{"formula": "Cu3TaTe4", "sg": "#111", "xc": "r2SCANh", "calculated band gap [eV]": 1.0}
{"formula": "HfTiSnO6", "sg": "#33", "xc": "G0W0 with spin-orbit coupling", "calculated band gap [eV]": 5.1}
{"formula": "MgAgAs-type LuPtSb", "xc": "HSE", "calculated band gap [eV]": 0.5}
{"formula": "SnONH", "sg": "#62", "xc": "HSE06+D3", "calculated band gap [eV]": 2.6}
{"formula": "Tl2GaAlTe4", "sg": "I-42m", "xc": "DD-r2SCANH with spin-orbit coupling", "calculated band gap [eV]": 1.1}
{"formula": "(NOF2)(BF4)", "sg": "#1", "xc": "HSE", "calculated band gap [eV]": 4.1}
{"formula": "CsTiNbO5", "sg": "#62", "xc": "HSE06+D3", "calculated band gap [eV]": 4.5}
{"formula": "ZnSi2PN5", "sg": "#4", "xc": "HSE", "calculated band gap [eV]": 5.0}